Q: What does vdW-DF-cx give for the (0001) surface of LaAu3 in P63/mmc (4.7 Å film) (remark: doubtful)?
A: The mean density of states in a window of roughly ±0.2 eV centred on EF is 0.438 states/eV per atom.

Q: What does DFT-PBEsol give for carborundum (SiC) in Ama2?
A: The mean density of states in a window of roughly ±0.2 eV centred on EF is 0.190 states/eV per atom.

Task: estimate the PBE+D4 result for the (100) surface of Au3Bi in Pmmn (7.0 Å film).
Answer: mean density of states in a window of roughly ±0.2 eV centred on EF 0.441 states/eV per atom

Task: estimate the r²SCAN+D3(BJ)-ATM result for the (110) surface of TiAgAl2 in P4/mmm (4.1 Å film).
Answer: mean density of states in a window of roughly ±0.2 eV centred on EF 0.676 states/eV per atom

Q: What does revPBE give for the (001) surface of InTe in Fm-3m (18.9 Å film)?
A: The mean density of states in a window of roughly ±0.2 eV centred on EF is 0.460 states/eV per atom.

Q: What does DFT-PBEsol give for a hcp rhenium(11-20) slab (5.5 Å film)?
A: The mean density of states in a window of roughly ±0.2 eV centred on EF is 0.977 states/eV per atom.

Task: estimate the DFT (r2SCAN) result for a face-centered cubic elemental tin(110) slab (8.5 Å film).
Answer: mean density of states in a window of roughly ±0.2 eV centred on EF 0.596 states/eV per atom

Q: What does optB86b-vdW give for a (11-20) film of titanium (Ti) (about 7 Å thick) (remark: doubtful)?
A: The mean density of states in a window of roughly ±0.2 eV centred on EF is 1.095 states/eV per atom.